Crystal; Symmetry; System; Theory; Density of states within about 0.4 eV of the Fermi energy [states/eV per atom]
gray tin (tin); -; -; GGA-PBE; 0.100
ordered PdGe0.5Si0.5; Pmc21, #26; -; LAK; 0.240
tantalum niobium nitride (TaNb2N3); P-6m2, #187; neutral Ta-site vacancy (VTa), 24-site supercell; r²SCAN; 0.233
cobalt platinum nickel silicide (CoPtNi2Si4); Pm, #6; Ga incorporated on the Si sublattice (GaSi) (site 2 of 4), Ga doping level: 25%; r²SCAN; 0.334
intermetallic Pt3Ag; Cmmm, #65; ε_biaxial = +0.5%, strain plane (110); r²SCAN+SOC; 0.845
TiSi; Cmmm; Ta substituting for Ti, 1 in 16; GGA-PBE; 0.616
lanthanum niobium indium carbide (LaNbInC); P63mc, #186; Al incorporated on the In sublattice (AlIn), Al doping level: 25%; rVV10; 0.659
niobium tin sulfide (NbSnS4); P2/m, #10; neutral Sn-on-S antisite (SnS) (next to 2 Nb and 1 Sn), 24-site supercell; optB88-vdW; 0.238